Calculated properties

According to r2SCAN, Mg2Hf2ZrH10 (R-3m) has a volume of 8.7 Å³ per atom.
At the r2SCAN level, CaGaC₃ (P6₃/mmc) shows a shear modulus of 83 GPa and a Young's modulus of 201 GPa.
According to r2SCAN, Ti3CN2 (C2/c) has an energy of formation of -1.66 eV per atom.
According to r2SCAN, CuZn₂Sb₂O₈ (C2/m) has a density of 6.06 g/cm³, an energy above competing phases of 94 meV/atom and a cohesive energy of 4.06 eV/atom.
According to r2SCAN, Zn2Re2O9 (C2/m) has a volume of 15.7 Å³ per atom.
According to r²SCAN+DMFT at 600 K with a fixed double counting, Fe₂ZnGa₅ (P4₂/m) (double counting: fixed, bands: r2scan, kelvin: 600) has a resistivity's change with a tenth of the assumed scattering rate of 49 %.
According to r²SCAN with independent particles and G0W0's gap, CaMg₂P₂ (P-3m1) has a Abbe number of 11.6, a spread of the onset of absorption between polarisations of 0.11 eV, an electronic permittivity by independent particles of 6.48, a limiting solar efficiency of a film 500 nm thick of 0.5 % and an absorption coefficient at 589 nm of 0.00 per μm.
According to Meep, on r²SCAN, MgV₂B₆ (P6/mmm) has a wire-grid extinction ratio at 365 nm of 23.6 dB and a wire-grid transmittance at 365 nm of 65 %.
At the r²SCAN+rVV10 level, the (110) surface plane of niobium dioxide (NbO₂) (I4₁/a) shows a work function of 3.88 eV.
At the r²SCAN+rVV10 level, Ca₂CuTa₃N₆ (R-3m) shows a width of the clear window above the lowest plasmon of 0.09 eV, a width of the hyperbolic range of photon energy of 0.00 eV, a chroma C* of 9, a lightness L* of 61, a redness a* of -8 and a yellowness b* of 2.
At the r2SCAN level, SrMg(TeO₃)₂ (P2₁/c) shows a volume of 14.8 Å³ per atom.
At the r2SCAN level, the (211) surface of keatite (SiO2) (P43212) (remark: may be polar) shows a surface energy of 2.04 J/m². Experimentally, SiO2 (amorphous) has a mean surface energy of 0.259 J/m² (296 K, heat of solution).
At the r2SCAN level, V₆NiBe (Pm-3) shows a density of 6.31 g/cm³, an energy above competing phases of 28 meV/atom, a cohesive energy of 4.66 eV/atom and a states at Fermi level of 1.35 per eV per atom.
At the Boltzmann equation in r²SCAN level, orthorhombic CaGe₂O₅ shows a share of the lattice thermal conductivity that is tunnelling between modes at 300 K by the Boltzmann equation in r2SCAN of 5.80 %, a ratio of the best direction's lattice thermal conductivity to the worst's at 300 K by the Boltzmann equation in r2SCAN of 1.56, a lattice thermal conductivity in its worst direction at 300 K by the Boltzmann equation in r2SCAN of 7.68 W/(m K), a mean width of the phonons, as a share of their frequency, at 300 K by the Boltzmann equation in r2SCAN of 1.25 % and a mean lattice thermal conductivity at 300 K by the Boltzmann equation in r2SCAN of 10.38 W/(m K).
At the HSE06 level, YScTe₂Se₂ (P-1) shows a calculated least direct gap of 0.98 eV.
According to optB86b-vdW, Mg₅In (Cmcm) has a net moment of 0.00 μB per atom.
According to r²SCAN+rVV10, SbAsO₄ (P2₁/m) has a net moment of 0.00 μB per atom.
According to r2SCAN, Mg₆GaO₈(100) surface (Fm-3m) has a surface energy of 0.99 J/m².
At the PBEsol level, Pd₄SbAs₃(10-11) surface (P-6m2) shows a surface energy of 0.68 J/m².
According to G0W0 from r²SCAN, monoclinic sodium azide (gap: G0W0) has a calculated least direct gap by G0W0, before the exciton of 8.56 eV.
According to r2SCAN, Ni2AlSi (Fm-3m) has a logarithmic mean energy of the phonons that couple in r2SCAN of 18.2 meV, a London penetration depth without defects in r2SCAN of 34 nm, a coherence length without defects in r2SCAN of 3516 nm, a product of λ and the phonons' mean square energy in r2SCAN of 197 meV² and a depairing current density without defects of 2 MA/cm².
According to HSE06, BaPbSe₂ (I4₁/amd) (carriers: both) has a complexity factor of the holes in HSE06 of 5.8, an assured complexity factor of the holes in HSE06 of 5.7, a least vertical distance from the holes' band to the next, near its edge, in HSE06 of 0.01 eV and a mean mass of the heavier carrier in HSE06 of 0.45 mₑ.
At the r2SCAN level, Sc₆SiS₅ (C2/m) shows a net moment of 0.00 μB per atom.
At the r2SCAN level, silver aluminum selenide (AgAlSe₂) (P2₁2₁2₁) (temperature: 300) shows a mean lattice thermal conductivity with one isotope of each element at 300 K by the Boltzmann equation in r2SCAN of 0.46 W/(m K), a share of the heat-carrying phonons' scattering that is by four-phonon collisions at 300 K by the Boltzmann equation in r2SCAN of 20.6 % and a free path beyond which half of the heat is carried at 300 K by the Boltzmann equation in r2SCAN of 10.0 nm.
According to r2SCAN, CoCuAl3 (P3m1) (spin-orbit: if heavy) has a resistivity at 300 K of a square wire 8 nm wide in r2SCAN, with any correction for spin-orbit coupling of 20.0 μΩ cm.
According to HSE06, CdIn2Cl6 (P312) has a calculated least direct gap of 3.16 eV and a calculated band gap with spin-orbit coupling of 3.10 eV.
At the r2SCAN level, Nb₁₂SnGe₃ (Fm-3) shows a density of 8.63 g/cm³, an energy above competing phases of 39 meV/atom, a cohesive energy of 6.06 eV/atom and a states at Fermi level of 1.35 per eV per atom.
At the r2SCAN level, Pt₁₆Sn₁₅S₁₇ (R3) shows an energy of formation of -0.62 eV per atom.
According to r²SCAN+rVV10, the (20-23) surface plane of tin telluride (SnTe) (P6₃mc) (remark: perhaps lowered by a distortion) has a surface energy of 0.40 J/m².
According to r2SCAN, LiMg₂Cu₃ (P6₃/mmc) has a ratio of the second-greatest to the greatest of the three principal plasma energies of 1, a share of sunlight that a flat surface absorbs of 19 %, a transmittance of daylight through a film 10 nm thick of 36 %, a plasmonic quality −ε1/ε2 at 800 nm of 1.58, a reflectance at 800 nm of 86 % and a contrast of the reflectance between polarisations at 800 nm of 12 points.
According to r2SCAN, CaZn₃O₄ (Pmn2₁) has a density of 4.86 g/cm³, an energy above competing phases of 68 meV/atom and a cohesive energy of 4.20 eV/atom.
According to r2SCAN, Ti7Si4N13 (R-3m) has a states at Fermi level of 0.21 per eV per atom.